Calculated properties

Compound	Case	Method	Wiberg bond order (WBO) of the silicon–nitrogen bond to the leaving group	Intrinsic atomic orbital (IAO) charge on the Si center [e]	Intrinsic atomic orbital (IAO) charge of the departing nitrogen [e]
the second transition state in the aqueous cleavage of the Si-N bond of Si(CH3)(OH)2-NHSiH3 (a cluster model of SiCN) by H2PO4⁻	3 further explicit waters, etchant at 1 mol/L, associative path; at this point: Si-N breaks	ωB97M-V/SMD//B3LYP-D4	0.24	1.76	-0.96
intermediate 1 for uncatalysed aqueous hydrolysis of the Si-N bond in Si(NH2)2(OH)-NHSiH3 (Si₃N₄ model cluster)	6 further explicit waters, in pure water, associative path; at this point: adduct	ωB97M-V/SMD//B3LYP-D4	0.74	1.74	-1.19
first intermediate on the water route, promoted by NH3, for aqueous cleavage of the Si–N bond of Si(CH3)(OH)2–NHSiH3 (cluster model of SiCN)	3 further explicit waters, etchant at 1 mol/L, associative path; at this point: adduct	ωB97M-V/SMD//B3LYP-D4	0.70	1.72	-1.16
the second transition state in the aqueous cleavage of the Si-N bond of SiF3-N(SiH3)2 (a cluster model of silicon nitride) by H3PO4	1 further explicit water, etchant at 1 mol/L, associative path; at this point: H transfer	ωB97M-V/SMD//B3LYP-D4	0.62	1.98	-1.23